| Crystal | Symmetry | Method | Remark | Result |
|---|---|---|---|---|
| Ag14CuIn6Ga7O28 | P-3 | r2SCANh | - | highest magnetic moment on any atom 0.14 μ_B; saturation magnetic polarisation J_s 0.00 T |
| MoSi7Se8S7Cl | P1 | optB88-vdW | the magnetic order is undecided | highest magnetic moment on any atom 1.83 μ_B; saturation magnetic polarisation J_s 0.06 T; energy advantage of parallel spin alignment over the best alternative arrangement -1 meV per magnetic atom |